DFT results

the reaction NH2N* → NH2* + N* on Mo(321) | harmonic transition-state theory on r2SCAN+rVV10//rev-vdW-DF2 (remark: the same calculation in rev-vdW-DF2 missed its lab check on barriers) | base-10 logarithm of the forward reaction rate constant in s⁻¹ at 200 °C: 8.0 | base-10 logarithm of the forward reaction rate constant in s⁻¹ at 300 °C: 9.0 | base-10 logarithm of the forward reaction rate constant in s⁻¹ at 400 °C: 9.7 | log10 of the reverse rate constant in s⁻¹ at 300 °C, per site at unit coverages: -14.1
reaction Ru(dmbd)(CO)3* + O* → Ru(dmbd)(CO)2* + CO2* on Ru(10-11), dmbd: 2,3-dimethylbutadiene | harmonic transition-state theory on r2SCAN+rVV10//rev-vdW-DF2 (remark: the same calculation in rev-vdW-DF2 missed its lab check on barriers; only an estimate, as no saddle converged) | 200 °C forward rate constant per site at unit coverages, log10(k/s⁻¹): -5.9 | 300 °C forward rate constant per site at unit coverages, log10(k/s⁻¹): -2.5 | 400 °C forward rate constant per site at unit coverages, log10(k/s⁻¹): -0.1 | log10 of the reverse rate constant in s⁻¹ at 300 °C, per site at unit coverages: 3.8
decomposition of adsorbed IrF to Ir and F adatoms on Ir(111) precovered with 7.8 × 10¹⁴ O atoms/cm², 1.03 nm² cell | harmonic transition-state theory on optB88-vdW//rev-vdW-DF2 (remark: the same calculation in rev-vdW-DF2 missed its lab check on clean surfaces' barriers; the barrier may be too high, as the path starts above the reactants' lowest state) | base-10 logarithm of the forward reaction rate constant in s⁻¹ at 200 °C: 3.0 | base-10 logarithm of the forward reaction rate constant in s⁻¹ at 300 °C: 4.7 | base-10 logarithm of the forward reaction rate constant in s⁻¹ at 400 °C: 5.8 | log10 of the reverse rate constant in s⁻¹ at 300 °C, per site at unit coverages: 6.2
the reaction HCOOH* → HCOO* + H* on Rh(111) precovered with 4.0 CH3C per nm², 1.01 nm² cell | harmonic transition-state theory on RPBE//rev-vdW-DF2 | base-10 logarithm of the forward reaction rate constant in s⁻¹ at 200 °C: 11.3 | base-10 logarithm of the forward reaction rate constant in s⁻¹ at 300 °C: 11.6 | base-10 logarithm of the forward reaction rate constant in s⁻¹ at 400 °C: 11.8 | log10 of the reverse rate constant in s⁻¹ at 300 °C, per site at unit coverages: 8.3